Task: estimate the r2SCAN meta-GGA result for SrSbF5 (space group Pbcm).
Answer: mean Bader basin volume (Sr) 16.4 Å³, mean Bader basin volume (Sb) 19.0 Å³ and mean Bader basin volume (F) 14.5 Å³

Task: estimate the r2SCAN meta-GGA result for orthorhombic Ag8TiSe6 (space group Pmn2_1, no. 31).
Answer: mean Bader basin volume (Ag) 20.2 Å³, mean Bader basin volume (Ti) 11.0 Å³ and mean Bader basin volume (Se) 27.5 Å³

Q: What does r²SCAN+U give for orthorhombic FeIn2PuO8 (space group Cmmm, no. 65)?
A: The mean Bader basin volume (Fe) is 8.2 Å³, the mean Bader basin volume (In) is 11.6 Å³, the mean Bader basin volume (Pu) is 13.1 Å³ and the mean Bader basin volume (O) is 13.4 Å³.

Q: What does r2SCAN meta-GGA give for InAl2Ge2 (space group P-3m1)?
A: The mean Bader basin volume (In) is 22.9 Å³, the mean Bader basin volume (Al) is 10.1 Å³ and the mean Bader basin volume (Ge) is 31.9 Å³.

Task: estimate the r2SCAN meta-GGA result for orthorhombic BaPd3F9 (space group C222_1, no. 20).
Answer: mean Bader basin volume (Ba) 25.3 Å³, mean Bader basin volume (Pd) 15.2 Å³ and mean Bader basin volume (F) 14.7 Å³

Task: estimate the r2SCAN meta-GGA result for tetragonal Ca2Rh5Ga2Sb (space group P4/mbm, no. 127).
Answer: mean Bader basin volume (Ca) 12.4 Å³, mean Bader basin volume (Rh) 20.1 Å³, mean Bader basin volume (Ga) 12.6 Å³ and mean Bader basin volume (Sb) 19.6 Å³

Task: estimate the r2SCAN meta-GGA result for hexagonal LaRh4Cu (space group P-6m2, no. 187).
Answer: mean Bader basin volume (La) 19.9 Å³, mean Bader basin volume (Rh) 17.3 Å³ and mean Bader basin volume (Cu) 12.4 Å³

Task: estimate the r2SCAN meta-GGA result for TiV3 (space group P4/nmm).
Answer: mean Bader basin volume (Ti) 14.7 Å³ and mean Bader basin volume (V) 14.7 Å³